DFT results

Q: What does DFT-r2SCAN give for B impurity at the Σ5 (210)[001] symmetric tilt grain boundary in face-centered cubic Cu (0.86 nm² per solute atom) (remark: not checked against measurements)?
A: The free-surface segregation energy, ΔE_seg^FS, relative to interstitial solute in bulk Cu, for the lowest-energy site on either fracture surface (negative = segregation favored) is -1.10 eV.